Calculated properties

Calculations on a (110) thin film of Ni$_{4}$CoFe$_{5}$ (film thickness ca. 8 Å, Miller indices {310} referred to the underlying tetragonal lattice) with r2SCAN meta-GGA yield a net moment of 2.0 μB/atom. With rSCAN, we obtain for CrRbSe$_{2}$ (space group P$\bar{3}$m1) a net moment of 0.8 μB/atom. With MGGAC, we obtain for the CrPdO$_{4}$(110) surface (space group I4$_{1}$md) (film thickness 8.9 Å) a net moment of 0.2 μB/atom. With r2SCAN meta-GGA, we obtain for CoCrAs2 (space group Pmn21) a net moment of 0.8 μB/atom. With DFT-LDA, we obtain for Sn$_{2}$VTi$_{2}$S$_{10}$ (space group C2/m) a net moment of 0.1 μB/atom. Calculations on IrRb$_{4}$O$_{4}$ (space group C2/m) with HSE06 hybrid DFT (remark: doubtful: two programs disagree under PBEsol) yield a net moment of 0.3 μB/atom. With DFT (PBEsol), we obtain for the CoIrSrO$_{6}$(11$\bar{2}$0) surface (space group P312) (film thickness 10.1 Å) a net moment of 0.1 μB/atom. With DFT (PBEsol), we obtain for the FeKAs(100) surface (space group P4/nmm) (film thickness 7.7 Å) a net moment of 0.5 μB/atom. Calculations on Cu$_{5}$Co$_{2}$ (space group I4/mmm) with vdW-DF-cx yield a net moment of 0.4 μB/atom. Calculations on a (10-10) film of Ta2Nb (about 12 Å thick ({211} on the underlying cubic axes), with Cr for the outermost Ta) with r2SCAN meta-GGA yield a net moment of 0.7 μB/atom. With DFT (PBEsol), we obtain for the (110) surface of CoNi2Cu2Al5 (space group P4mm) (8.2 Å film) a net moment of 0.0 μB/atom. With DFT (PBEsol), we obtain for the Al$_{4}$CoGd$_{2}$Ge$_{2}$(100) surface (space group I4/mmm) (film thickness 6.2 Å) a net moment of 1.6 μB/atom. Calculations on Al$_{3}$MgEu (space group F222) with optB86b-vdW+U yield a net moment of 1.4 μB/atom. Calculations on ReW$_{4}$S$_{9}$Te (space group Cm) with r2SCAN meta-GGA yield a net moment of 0.1 μB/atom. With DFT-LDA, we obtain for the Co$_{3}$Fe$_{2}$(10$\bar{1}$1) surface (space group R$\bar{3}$m) (film thickness 6.4 Å) (remark: not the ground state) a net moment of 2.0 μB/atom. With r2SCAN meta-GGA, we obtain for the (110) surface of Fe2CoNi (space group Pmmm) (8.1 Å film) a net moment of 2.0 μB/atom.